Simulation summary

Calculations on Co₄S₃OCl₄ (P3m1, #156) with r2SCAN+rVV10 (remark: doubtful) yield a hole mass (harmonic mean over directions) of 3.205 m_e. With MN15-L, we obtain for InAl2Ga3N6 (P1) a hole mass (harmonic mean over directions) of 0.518 m_e. With r²SCAN, we obtain for Mg₃Zn₅S₅Se₃ (P3m1, #156) a hole mass (harmonic mean over directions) of 0.458 m_e. With r²SCAN, we obtain for Cs2KRbAg2P2 (Pm) a hole mass (harmonic mean over directions) of 1.922 m_e and a highest zone-centre vibration of the computed cell of 286.1 cm⁻¹. Calculations on LuTaSe₄ (P2/c, #13) with r2SCAN+D3(BJ) yield a hole mass (harmonic mean over directions) of 0.329 m_e. With GGA-PBEsol, we obtain for CsKSb₂O₄ (C2, #5) (remark: doubtful: it relaxed to a cell whose proportions differ from the given one's by over 8%) a hole mass (harmonic mean over directions) of 2.561 m_e, a shear modulus (Hill average) of 10.38 GPa, a Young's modulus (Hill average) of 26.48 GPa, a highest zone-centre vibration of the computed cell of 597.2 cm⁻¹, an energy of mixing from CsSbO2 and KSbO2 in the C2/c structure of 17.35 meV/atom and a Poisson's ratio (Hill average) of 0.276. With r²SCAN, we obtain for KTlGeCl₅Br (Imm2, #44) (remark: doubtful) a hole mass (harmonic mean over directions) of 1.247 m_e. Calculations on CaNbNO₂ (P4mm, #99) with r²SCAN (remark: doubtful) yield a hole mass (harmonic mean over directions) of 1.114 m_e. Calculations on Cs₂SrZnBr₆ (Fm3̄m, #225) with GGA-PBEsol (remark: doubtful) yield a hole mass (harmonic mean over directions) of 1.259 m_e. With TM, we obtain for K₂PtO₂ (Cmc2₁, #36) (remark: doubtful) a hole mass (harmonic mean over directions) of 2.255 m_e. With GGA-PBEsol, we obtain for KLiTl₂O₂ (Cm, #8) a hole mass (harmonic mean over directions) of 1.571 m_e, a shear modulus (Hill average) of 11.71 GPa, a Young's modulus (Hill average) of 29.92 GPa, a Poisson's ratio (Hill average) of 0.277 and a longitudinal speed of sound in a polycrystal of 2.435 km/s. Calculations on Cu2SiSeTe2 (Cmc21) with BEEF-vdW yield a hole mass (harmonic mean over directions) of 0.521 m_e. Calculations on Ca₄BiTe₂Cl (I4/mmm, #139) with GGA-PBEsol (remark: doubtful) yield a hole mass (harmonic mean over directions) of 0.456 m_e. Calculations on Rb2NaLiSe2 (P-4m2) with r²SCAN yield a hole mass (harmonic mean over directions) of 1.137 m_e. With GGA-PBEsol, we obtain for Ga₂TaNbO₈ (Cm, #8) (remark: doubtful) a hole mass (harmonic mean over directions) of 2.608 m_e. With DFT-LDA, we obtain for VInBiF₆ (P3, #143) (remark: doubtful) a hole mass (harmonic mean over directions) of 4.992 m_e. Calculations on ordered In₀.₆Ga₀.₄P (I4̄m2, #119) with AK13 yield a hole mass (harmonic mean over directions) of 0.285 m_e. Calculations on CsZn2BO3Cl2 (R32) with TASK yield a hole mass (harmonic mean over directions) of 2.013 m_e. Calculations on Rb₂ZnGeTe₄ (I4̄2m, #121) with OFR2 yield a hole mass (harmonic mean over directions) of 0.694 m_e. Calculations on NaBeAs (P4/nmm, #129) with GGA-PBEsol yield a hole mass (harmonic mean over directions) of 0.267 m_e, a shear modulus (Hill average) of 32.41 GPa, a Young's modulus (Hill average) of 79.41 GPa, an energy relative to the P63/mmc structure of -7.67 meV/atom and a Poisson's ratio (Hill average) of 0.225. Calculations on SrSn2S3 (P-3m1) with GGA-PBEsol yield a hole mass (harmonic mean over directions) of 0.209 m_e, a shear modulus (Hill average) of 31.58 GPa, a Young's modulus (Hill average) of 80.32 GPa, an elastic constant C11 of 97.24 GPa and an elastic constant C12 of 31.55 GPa. Calculations on Mg₂CdZnTe₄ (P4̄m2, #115) with LDA+U yield a hole mass (harmonic mean over directions) of 0.288 m_e, a shear modulus (Hill average) of 15.08 GPa, a Young's modulus (Hill average) of 40.58 GPa, an elastic constant C11 of 69.01 GPa and an elastic constant C12 of 24.85 GPa. Calculations on Na₂SiSO₆ (R3, #146) with M11-L (remark: doubtful) yield a hole mass (harmonic mean over directions) of 7.398 m_e. Calculations on TaRuAs (F4̄3m, #216) with LAK yield a hole mass (harmonic mean over directions) of 0.637 m_e.